{"formula": "Cu6InAl", "sg": "P-6m2, #187", "xc": "PBEsol", "DOS within ~0.2 eV of EF [states/eV per atom]": 0.321}
{"formula": "AuSn2", "sg": "R-3m, #166", "case": "+2.25% shear strain between [11-20] and [0001]", "xc": "HSE06", "DOS within ~0.2 eV of EF [states/eV per atom]": 0.477, "⟨vF⟩ [10⁵ m/s]": 10.46}
{"formula": "V2MoCr", "sg": "Fm-3m, #225", "case": "+1.5% uniaxial strain along [110], other dimensions held", "xc": "BLYP", "DOS within ~0.2 eV of EF [states/eV per atom]": 0.880, "⟨vF⟩ [10⁵ m/s]": 5.004, "strain energy [meV/atom]": 2.433, "tension-positive uniaxial stress [GPa]": 3.809}
{"formula": "HfPtGa", "sg": "P6_3/mmc, #194", "xc": "HSE06", "DOS within ~0.2 eV of EF [states/eV per atom]": 0.495}
{"formula": "Sn2Si2CGe3", "sg": "Amm2, #38", "xc": "r²SCAN", "DOS within ~0.2 eV of EF [states/eV per atom]": 0.110}
{"formula": "VWCr2", "sg": "Fm-3m, #225", "xc": "LDA", "DOS within ~0.2 eV of EF [states/eV per atom]": 0.557, "⟨vF⟩ [10⁵ m/s]": 5.342, "Hill-averaged shear modulus GH [GPa]": 116.8, "isotropic Young's modulus in the Voigt–Reuss–Hill (VRH) scheme [GPa]": 308.6, "C11 [GPa]": 520.1, "C12 [GPa]": 170.4}
{"formula": "ScTiRe4", "sg": "F-43m", "case": "on the lattice of ScTiMn4", "xc": "LDA+SOC", "DOS within ~0.2 eV of EF [states/eV per atom]": 0.737}
{"formula": "Hf2SiP3", "sg": "P-4m2", "xc": "TM", "DOS within ~0.2 eV of EF [states/eV per atom]": 0.258}
{"formula": "AuGeAs2", "sg": "C2/m", "xc": "HSE06", "DOS within ~0.2 eV of EF [states/eV per atom]": 0.255, "⟨vF⟩ [10⁵ m/s]": 10.30, "Hill-averaged shear modulus GH [GPa]": 38.04, "isotropic Young's modulus in the Voigt–Reuss–Hill (VRH) scheme [GPa]": 97.16, "Poisson's ratio from the Hill-averaged bulk and shear moduli": 0.277, "aggregate compressional wave velocity VP [km/s]": 3.780}
{"formula": "MgYScPt2", "sg": "I-4m2, #119", "xc": "revTPSS", "DOS within ~0.2 eV of EF [states/eV per atom]": 0.708}
{"formula": "TiSnS3Se", "sg": "Pm, #6", "case": "at 2 GPa", "xc": "OFR2", "DOS within ~0.2 eV of EF [states/eV per atom]": 0.231}
{"formula": "Ti2SiGe", "sg": "P2/m, #10", "xc": "r²SCAN", "DOS within ~0.2 eV of EF [states/eV per atom]": 0.524, "⟨vF⟩ [10⁵ m/s]": 3.632}
{"formula": "CaLa2AlO", "sg": "P4/mmm, #123", "xc": "LDA", "DOS within ~0.2 eV of EF [states/eV per atom]": 0.519}
{"formula": "WGeSi", "sg": "I4mm", "xc": "LDA", "DOS within ~0.2 eV of EF [states/eV per atom]": 0.156, "⟨vF⟩ [10⁵ m/s]": 4.989, "Hill-averaged shear modulus GH [GPa]": 172.5, "isotropic Young's modulus in the Voigt–Reuss–Hill (VRH) scheme [GPa]": 410.5, "C11 [GPa]": 400.4, "C12 [GPa]": 141.2}
{"formula": "MoAlB MAB phase", "sg": "Cmcm, #63", "xc": "r2SCAN+SOC", "DOS within ~0.2 eV of EF [states/eV per atom]": 0.214}
{"formula": "Mn2SnSe4", "sg": "Cmmm", "xc": "AM05", "DOS within ~0.2 eV of EF [states/eV per atom]": 0.143, "highest spin magnetic moment among all atomic sites [μ_B]": 4.234}